binary-encounter-Bethe (BEB) theory on G0W0 levels//ωB97X-D3(BJ) predicts that gaseous AsH2(NH2) (name: aminoarsine) (remark: not checked against measurements) has a Maxwellian electron-impact ionization rate coefficient at Te = 2 eV of 2.7e-16 m³/s, a Maxwellian electron-impact ionization rate coefficient at Te = 3 eV of 2.1e-15 m³/s, a Maxwellian electron-impact ionization rate coefficient at Te = 5 eV of 1.3e-14 m³/s and a Maxwellian electron-impact ionization rate coefficient at Te = 10 eV of 6e-14 m³/s.
binary-encounter-Bethe (BEB) theory on G0W0 levels//ωB97X-D3(BJ) predicts that gaseous CuMe2 (name: dimethylcopper) (remark: not checked against measurements) has a Maxwellian electron-impact ionization rate coefficient at Te = 2 eV of 2.9e-16 m³/s, a Maxwellian electron-impact ionization rate coefficient at Te = 3 eV of 2.1e-15 m³/s, a Maxwellian electron-impact ionization rate coefficient at Te = 5 eV of 1.3e-14 m³/s and a Maxwellian electron-impact ionization rate coefficient at Te = 10 eV of 6.6e-14 m³/s.
binary-encounter-Bethe (BEB) theory on G0W0 levels//ωB97X-D3(BJ) predicts that gaseous Mo(C2H4)(CO)3 (name: tricarbonyl(ethylene)molybdenum) (remark: not checked against measurements) has a Maxwellian electron-impact ionization rate coefficient at Te = 2 eV of 1.2e-15 m³/s, a Maxwellian electron-impact ionization rate coefficient at Te = 3 eV of 6.8e-15 m³/s, a Maxwellian electron-impact ionization rate coefficient at Te = 5 eV of 3.5e-14 m³/s and a Maxwellian electron-impact ionization rate coefficient at Te = 10 eV of 1.6e-13 m³/s.
binary-encounter-Bethe (BEB) theory on G0W0 levels//ωB97X-D3(BJ) gives gaseous SbO2Cl (name: chlorodioxoantimony) (remark: not checked against measurements) a Maxwellian electron-impact ionization rate coefficient at Te = 2 eV of 1.3e-16 m³/s, a Maxwellian electron-impact ionization rate coefficient at Te = 3 eV of 1.4e-15 m³/s, a Maxwellian electron-impact ionization rate coefficient at Te = 5 eV of 1.1e-14 m³/s and a Maxwellian electron-impact ionization rate coefficient at Te = 10 eV of 6.4e-14 m³/s.
binary-encounter-Bethe (BEB) theory on G0W0 levels//ωB97X-D3(BJ) predicts that gaseous CuCl (name: copper monochloride) (remark: not checked against measurements) has a Maxwellian electron-impact ionization rate coefficient at Te = 2 eV of 2e-16 m³/s, a Maxwellian electron-impact ionization rate coefficient at Te = 3 eV of 1.5e-15 m³/s, a Maxwellian electron-impact ionization rate coefficient at Te = 5 eV of 9.2e-15 m³/s and a Maxwellian electron-impact ionization rate coefficient at Te = 10 eV of 4.5e-14 m³/s.
binary-encounter-Bethe (BEB) theory on G0W0 levels//ωB97X-D3(BJ) gives gaseous SnCl(NH2) (name: amidochlorotin) (remark: not checked against measurements) a Maxwellian electron-impact ionization rate coefficient at Te = 2 eV of 4.2e-16 m³/s, a Maxwellian electron-impact ionization rate coefficient at Te = 3 eV of 3.2e-15 m³/s, a Maxwellian electron-impact ionization rate coefficient at Te = 5 eV of 1.9e-14 m³/s and a Maxwellian electron-impact ionization rate coefficient at Te = 10 eV of 8.8e-14 m³/s.
binary-encounter-Bethe (BEB) theory on G0W0 levels//ωB97X-D3(BJ) gives gaseous CH2OH (name: hydroxymethyl radical) (remark: not checked against measurements) a Maxwellian electron-impact ionization rate coefficient at Te = 2 eV of 1.9e-16 m³/s, a Maxwellian electron-impact ionization rate coefficient at Te = 3 eV of 1.1e-15 m³/s, a Maxwellian electron-impact ionization rate coefficient at Te = 5 eV of 6.3e-15 m³/s and a Maxwellian electron-impact ionization rate coefficient at Te = 10 eV of 3.2e-14 m³/s.
binary-encounter-Bethe (BEB) theory on G0W0 levels//ωB97X-D3(BJ) predicts that gaseous TiEtCl (name: chloro(ethyl)titanium) (remark: not checked against measurements) has a Maxwellian electron-impact ionization rate coefficient at Te = 2 eV of 7.4e-16 m³/s, a Maxwellian electron-impact ionization rate coefficient at Te = 3 eV of 4.7e-15 m³/s, a Maxwellian electron-impact ionization rate coefficient at Te = 5 eV of 2.5e-14 m³/s and a Maxwellian electron-impact ionization rate coefficient at Te = 10 eV of 1.1e-13 m³/s.